First-principles data

NaZn2GaSe4 in I-42m; r²SCAN+rVV10; mean Bader atomic volume of sodium: 9.6 Å³; mean Bader atomic volume of zinc: 15.3 Å³; mean Bader atomic volume of gallium: 14.4 Å³; mean Bader atomic volume of selenium: 34.9 Å³
CuScY2 in Pnma; DFT (r2SCAN); atomic volume: 25.1 Å³ per atom
Sn2Cs3I4Br3 in Imm2; r²SCAN+rVV10; formation energy: -1.30 eV atom⁻¹
TcFr2Br6 in Fm-3m; r²SCAN+rVV10; net magnetization: 0.00 μ_B/atom
CuS3O9 in Cc; hybrid DFT (HSE06); calculated min. direct gap: 3.95 eV
Au6Sr2Si in Fm-3m; DFT (r2SCAN); theoretical density: 11.8 g/cc
NiIr5Ga4 in P4/mmm; DFT (r2SCAN); interband contribution to ε2 at 0.5 eV: 35; interband contribution to ε2 at 0.75 eV: 26; interband contribution to ε2 at 1 eV: 26; interband contribution to ε2 at 1.25 eV: 32; interband contribution to ε2 at 1.5 eV: 26; interband contribution to ε2 at 2 eV: 21
pyrochlore Sn2Bi2O7 in Fd-3m; r²SCAN + spin-orbit coupling; r2SCAN band gap with spin-orbit coupling: 2.69 eV; vs expt.: Sn2Bi2O7 (phase not stated): optical gap = 2.79 eV (powder, direct-transition Tauc plot, UV-vis diffuse reflectance)